{"formula": "TiZrSSe3", "sg": "P3m1", "xc": "rVV10", "lowest zone-centre optic mode frequency (negative when imaginary) [cm-1]": 18.77}
{"formula": "CaMgAu2Sn", "sg": "F222, #22", "xc": "SG4", "electronic DOS in a window of about ±0.4 eV centered on the Fermi energy [states/eV per atom]": 0.502}